Simulation summary

At the r2SCAN on HSE06 geometries level, F_{i} in wurtzite gallium nitride in P63mc, hexagonal (charge 0, spin 1/2, about Cs symmetry, nucleus: Ga with 4 N at 1.96 to 1.97 Å, 2.63 Å from the atom with the most spin) (remark: this charge is never the stable one; the isotropic part lacks core polarization; in a test radical the isotropic part was over 25% off the all-electron value) shows an isotropic ⁶⁹Ga hyperfine coupling a of -37.9 MHz and an axial ⁶⁹Ga hyperfine coupling b (A∥ = a + 2b) of 0.91 MHz.